Simulation summary

* Al5Cu2Ta (I4/mmm, tetragonal): hybrid DFT (HSE06) calculated band gap 0.00 eV
* Ca2Cs4Cl4IBr3 (Amm2, orthorhombic), uniaxially strained by +1% along [010]: DFT (r2SCAN) calculated band gap 5.06 eV
* MnCoFe (Pnma, orthorhombic): DFT-PBEsol density 9.446 g/cm³, mean distance to the nearest neighbour 2.385 Å, lattice constant a 4.233 Å, lattice constant b 3.856 Å, lattice constant c 7.311 Å, mean distance from the Mn site to its 12 nearest neighbours 2.416 Å
* SrPS4 (P-1): DFT-PBEsol lattice constant a 6.118 Å, lattice constant b 6.990 Å, lattice constant c 7.544 Å, density 2.805 g/cm³, mean distance to the nearest neighbour 2.199 Å
* OI2 (I4_1/amd, tetragonal), P = 0.5 GPa: r²SCAN+D3(BJ) volume 26.7 Å³ per atom
* Al3LaMg4 (P4/mmm, tetragonal), (100)-plane biaxial strain: -3%: hybrid DFT (HSE06) density of states within about 0.2 eV of the Fermi level 0.287 states/eV per atom, energy relative to the unstrained cell 11.86 meV/atom, mean in-plane stress, positive in tension -2.989 GPa
* VSn2Ga3Ca3O14 (P321, trigonal): DFT (r2SCAN) (remark: doubtful) extinction coefficient at 589 nm 0.075
* MgCu3 (Pm-3m, cubic): DFT (LDA) (remark: without LO-TO splitting) highest zone-center phonon frequency 343 cm⁻¹